Within PBEsol ΔSCF on r2SCAN+rVV10 geometries, a Si atom (bonded to H and 3 N) of intact adsorbed SiH(NMe2)3 on dried amorphous SiO<sub>2</sub> surface with strained, exposed Si and a free OH density of 1.4 nm⁻² (θ = 0.69 nm⁻²) (remark: its lab check passed, but had no case like this; one small patch, and a learned potential made the glass; the surface is metastable, as it has a lower form; at best metastable, as a reacted form is lower) is found to have a core-level Si 2p3/2 binding energy (from the vacuum level of the adsorbate-free surface, calibrated to one measured line) of 107.37 eV and a core-level Si 2p3/2 binding-energy shift (relative to the substrate's own line) of -1.20 eV.
Within HSE06 ΔSCF on r2SCAN+rVV10 geometries, a Si atom (in Cl2Si; bonded to 2 Cl, and to 2 Si of the surface) of the adsorbed product of the step SiCl3* → SiCl2* + Cl* (earlier: Si2Cl6 dissociates at its bond to SiCl3; SiCl3 = trichlorosilyl) on clean Si(100)-p(2×2) surface with asymmetric dimers (θ = 0.85 nm⁻²) (remark: its lab check passed, but had no case like this; the product may have lower forms) is found to have a core-level Si 2p3/2 binding energy (from the vacuum level of the adsorbate-free surface, calibrated to one measured line) of 106.31 eV and a core-level Si 2p3/2 binding-energy shift (relative to the substrate's own line) of 2.02 eV.